Simulation summary

At the r2SCAN level, a Pb atom occupying a Zn lattice site (site 2 of 2) in monoclinic As2Zn (sublattice concentration 1/8) shows a substitution energy of 1.6 eV.